aqueous [Fe(C5H11NO2S)(OH)(H2O)4]²⁺, octahedral, sextet, ligand bound by 1 carboxyl O, protonated at amine N; ligand, in any protonation state: L-methioninate by ωB97M-V/SMD//B3LYP-D4 with no outer waters -> intrinsic atomic orbital charge on Fe 1.91 e, intrinsic atomic orbital charge on the L-methioninate ligand 0.27 e, mean intrinsic atomic orbital charge per water ligand 0.10 e, intrinsic atomic orbital charge on the hydroxide ligand -0.57 e, intrinsic atomic orbital charge on the most positive H 0.444 e, spin population on Fe 4.31